At the HISS level, the Ge(Si)–Va(Si) pair in 4H-SiC [P6₃mc] (on the quasi-cubic site of Si and the quasi-cubic site of Si, net spin 2 μB at charge -2 and 1 μB at charge -3) (remark: the spin is unsure; the pair isn't bound at some charges) shows a mass-weighted displacement ΔQ between the charge states (-2/-3) of 0.78 amu^½ Å and a largest displacement of an atom between the charge states (-2/-3) of 0.08 Å.
At the rev-vdW-DF2//r²SCAN+rVV10 level, the etch step (*Si)(*SiH)2SiF + F(g) → (*SiH)2SiF2 + *Si• (F• breaking the Si-Si back bond) on (110) surface of silicon with every outermost atom terminated by a single hydrogen atom (1.25 nm² cell) (remark: not checked against measurements) shows a reaction energy (from the separated reactants to the product) of -3.80 eV.
At the RPBE//r²SCAN+rVV10 level, initially bare α-quartz SiO2(0001), closed by siloxane bridges, after replacing 7.0 O per nm² by S (1.44 nm² cell) shows a shift of the vacuum level from the unmodified surface (against the potential deep in the slab) of 0.03 eV.
According to RPBE ΔSCF on r²SCAN+rVV10 geometries, a Co atom (bonded to H and 6 C, and to 2 Si of the surface) of intact adsorbed CoCp2 on pristine (010) facet of Pnma NiSi (smallest lattice constant b) (coverage 0.89 per nm²) (remark: its lab check passed, but had no case like this; the thin slab distorts; the surface is metastable, as it has a lower form; partly dissociated, with a bond stretched by over 18%; its calibration, in a metal, may not carry over; a bond of the surface opens; less sure for a transition metal in a compound) has a core-level Co 2p3/2 binding energy (from the Fermi level, calibrated to one measured line) of 778.67 eV.
At the BEEF-vdW on rev-vdW-DF2 geometries level, an ordered monolayer of the thiol C8H18S (R-SH → RS* + ½ H2, R = octyl) on bare Ni(111) (5.5 molecules per nm², 2 per cell) (remark: not checked against measurements; uncertain by about 0.2 μB) shows a change in the ferromagnetic slab's spin moment on coating of -0.3 μB per molecule.
At the r²SCAN on HSE06 geometries level, the C(O)–Ga(Zr) pair in baddeleyite (ZrO₂) (charge +2, spin 1/2, on the O site with 3 Zr at a mean 2.09 Å, about C1 symmetry, nucleus: O with 1 Ga at 1.93 Å and 3 Zr at 2.14 to 2.29 Å, 3.07 Å from the atom with the most spin) (remark: in a test radical the isotropic part was over 25% off the all-electron value) shows an isotropic ¹⁷O hyperfine coupling a of -12.1 MHz and an axial ¹⁷O hyperfine coupling b (A∥ = a + 2b) of -2.60 MHz.
According to r²SCAN+rVV10, the Si DB (back-bond neighbors: 1 Ge, 1 O, 1 Si) near the SiO₂/strained Si₀.₅Ge₀.₅(001) interface (in-plane lattice constant of Si) (0.7 Å into the Si0.5Ge0.5 from interface 2, total charge 0, reaction: Si• + HF → Si-F + H) (remark: one path at one site in one model; the released atom ends up bonded, not free; an end point may not be fully relaxed; the path dips below its start; the path dips below its end; not checked against measurements) has a reaction energy (final less initial state) of -1.04 eV.
At the harmonic transition-state theory on r²SCAN+rVV10//rev-vdW-DF2 level, the reaction AlH₃* + NiCl₂* → AlH₃Cl* + NiCl* on the Al-terminated NiAl(100) surface (remark: the same calculation in rev-vdW-DF2 missed its lab check on barriers) shows a log10 of the forward rate constant in s⁻¹ (200 °C, per site at unit coverages) of 6.5, a log10 of the forward rate constant in s⁻¹ (300 °C, per site at unit coverages) of 7.7, a log10 of the forward rate constant in s⁻¹ (400 °C, per site at unit coverages) of 8.5 and a log10 of the backward rate constant in s⁻¹ (300 °C, per site at unit coverages) of 8.0.
According to TASK, N occupying a lattice site of Si with additional H near the interface between a film of HfO₂ and its Si(001) substrate (2.1 Å into the Si from interface 1, the upper (001) face of Si against HfO2) (remark: one site in one model; shallow levels aren't counted; includes a wider rearrangement of the stack) has a stable charge across the gap of Si of 0.00 e.
At the transition-state theory with Eckart tunneling on PBE0-D3(BJ)//ωB97X-D3(BJ) level, the gas-phase ligand exchange Pt(CH3)2(CO)2 + AlH3 → PtH(CH3)(CO)2 + AlH2(CH3) (remark: not checked against measurements; a lower saddle may exist; overstated, as the saddle lies below the reactants) shows a log10 of the rate constant in cm³ molecule⁻¹ s⁻¹ (100 °C, high-pressure limit) of -9.7, a log10 of the rate constant in cm³ molecule⁻¹ s⁻¹ (200 °C, high-pressure limit) of -10.4, a log10 of the rate constant in cm³ molecule⁻¹ s⁻¹ (300 °C, high-pressure limit) of -10.9 and a log10 of the rate constant in cm³ molecule⁻¹ s⁻¹ (400 °C, high-pressure limit) of -11.3.
According to HSE06, Ni(Ti) in rutile TiO₂ [P4₂/mnm] (charge -2, spin 1, about D2h symmetry) has a net spin on all the Ni atoms of 1.73 electrons, a net spin on all the O atoms of 0.20 electrons and a net spin on all the Ti atoms of 0.07 electrons.
At the r²SCAN+rVV10 level, a bilayer of WSiGeN4 (N-Ge-N-W-N-Si-N from the bottom) on MoSi2N4 with its upper layer shifted 5/12 of the cell's long diagonal from AbBcBbA AbBcBbA stacking (sites lettered from the bottom, anions in capitals, strained to a common lattice, AbBcBbA BcCaCcB is at 1/3) (remark: not checked against measurements) shows an energy relative to AbBcBbA BcCaCcB stacking of 8.37 meV per unit cell, an interlayer spacing between the facing atomic planes of 2.954 Å and an electrostatic potential step (vacuum above minus below) of 643.0 mV.